Ni₆AlGe (P4/mmm) / DFT-r2SCAN / resistivity times mean free path along worst axis: 13.6 ×10⁻¹⁶ Ω m²
Ba₃Pd₄Ag₂ (C2/m) / DFT-r2SCAN / resistivity times mean free path along worst axis: 58.0 ×10⁻¹⁶ Ω m²
Ti3Ga4 (I4/mmm) / DFT-r2SCAN / resistivity times mean free path along worst axis: 18.1 ×10⁻¹⁶ Ω m²
Fe₃Zn₂ (P1̄) / DFT-r2SCAN / resistivity times mean free path along worst axis: 13.1 ×10⁻¹⁶ Ω m² / spin polarisation of current: 83 %
Ta₃Rh₂Ir (P4/mmm) / DFT-r2SCAN / resistivity times mean free path along worst axis: 7.44 ×10⁻¹⁶ Ω m²
Ta₄Mo₂Ga₃C₃ (C2/c) / DFT-r2SCAN / resistivity times mean free path along worst axis: 32.0 ×10⁻¹⁶ Ω m²
Ca3YGa4 (P4/mmm) / DFT-r2SCAN / resistivity times mean free path along worst axis: 14.2 ×10⁻¹⁶ Ω m²
Nb₁₂Sn₃Te (Pmmm) / DFT-r2SCAN / resistivity times mean free path along worst axis: 18.6 ×10⁻¹⁶ Ω m²
TiVGa (P4/nmm) / DFT-r2SCAN / resistivity times mean free path along worst axis: 41.6 ×10⁻¹⁶ Ω m²
SrZrCu₄Al₂ (P6̄m2) / DFT-r2SCAN / resistivity times mean free path along worst axis: 61.7 ×10⁻¹⁶ Ω m² / spin polarisation of current: -7 %
Fe₃Ge₄ (C2/m) / DFT-r2SCAN / resistivity times mean free path along worst axis: 54.5 ×10⁻¹⁶ Ω m²
Y₆Fe₂Sb (Immm) / DFT-r2SCAN / resistivity times mean free path along worst axis: 78.7 ×10⁻¹⁶ Ω m² / spin polarisation of current: 1 %